First-principles data

r2SCAN+rVV10 predicts that ZrGeTe3Se in P21/m has a hole mass in the heaviest direction of 2.99 mₑ, a holes' distance to the next band at their edge of 0.06 eV, an electrons' least distance to the next band, among the states near their edge of 0.49 eV, a holes' least distance to the next band, among the states near their edge of 0.00 eV, a distance from the electrons' edge to the other spin's of 0.00 eV and a distance from the holes' edge to the other spin's of 0.00 eV.
r2SCAN meta-GGA predicts that BiI2Cl in C2/m has a hole mass in the heaviest direction of 6.22 mₑ, a density-of-states mass of the holes of 4.69 mₑ, a holes' distance to the next band at their edge of 0.25 eV and a holes' least distance to the next band, among the states near their edge of 0.02 eV.